| Crystal | Space group | System | Theory | Remark | Result |
|---|---|---|---|---|---|
| RuSi | Pm-3m | randomly placed Si vacancies, 6.1 per 100 lattice sites, or 12% of the Si sites | PBEsol | - | closest Si···Si contact 2.78 angstrom; shortest Si–Ru distance 2.37 angstrom; closest Ru···Ru contact 2.33 angstrom |
| titanium monosilicide | Pnma | disorder due to antisite defects, S<sub>LRO</sub> = 0.75, versus 1 for the ordered crystal and 0 for random site occupancy | PBEsol | the lattice partly rebuilt itself on relaxing; a cell changed shape, which a film might not allow | closest Si···Si contact 2.30 angstrom; shortest Si–Ti distance 2.37 angstrom; closest Ti···Ti contact 2.46 angstrom |
| pentamolybdenum trisilicide | I4/mcm | Si lattice sites left vacant at random, c = 6.2/100 per lattice site, or 17% relative to Si sites only | PBEsol | - | closest Si···Si contact 2.41 angstrom; shortest Si–Mo distance 2.46 angstrom; closest Mo···Mo contact 2.31 angstrom |
| zirconium monosilicide | Cmcm | Si lattice sites left vacant at random, c = 6.2/100 per lattice site, or 12% relative to Si sites only | PBEsol | - | closest Si···Si contact 2.39 angstrom; shortest Si–Zr distance 2.67 angstrom; closest Zr···Zr contact 3.21 angstrom |
| Rh<sub>2</sub>Si | Pnma | disorder due to antisite defects, S<sub>LRO</sub> = 0.74, versus 1 for the ordered crystal and 0 for random site occupancy | PBEsol | the perfect host distorts too | closest Si···Si contact 2.41 angstrom; shortest Si–Rh distance 2.24 angstrom; closest Rh···Rh contact 2.47 angstrom |
| rhodium monosilicide | P2<sub>1</sub>3 | random substitution of silicon by rhodium, c = 6.2/100 per lattice site, or 12% relative to Si sites only | PBEsol | - | closest Si···Si contact 2.63 angstrom; shortest Si–Rh distance 2.30 angstrom; closest Rh···Rh contact 2.50 angstrom |
| nickel monosilicide | Pnma | random substitution of silicon by nickel, c = 12.0/100 per lattice site, or 24% relative to Si sites only | PBEsol | the lattice partly rebuilt itself on relaxing; a cell changed shape, which a film might not allow | closest Si···Si contact 2.45 angstrom; shortest Si–Ni distance 2.20 angstrom; closest Ni···Ni contact 2.33 angstrom |
| hafnium(III) nitride | Fm-3m | random substitution of hafnium by silicon, c = 5.8/100 per lattice site, or 12% relative to Hf sites only | PBEsol | - | closest Si···Si contact 2.26 angstrom; shortest Si–Hf distance 2.72 angstrom; shortest Si–N distance 1.75 angstrom; closest Hf···Hf contact 3.00 angstrom; shortest Hf–N distance 2.14 angstrom; closest N···N contact 2.50 angstrom |
| trimolybdenum silicide | Pm-3n | Si lattice sites left vacant at random, c = 3.1/100 per lattice site, or 12% relative to Si sites only | PBEsol | - | closest Si···Si contact 4.12 angstrom; shortest Si–Mo distance 2.68 angstrom; closest Mo···Mo contact 2.33 angstrom |
| titanium | P6<sub>3</sub>/mmc | random substitution of titanium by silicon, c = 6.2/100 per lattice site | PBEsol | - | closest Si···Si contact 2.91 angstrom; shortest Si–Ti distance 2.59 angstrom; closest Ti···Ti contact 2.66 angstrom |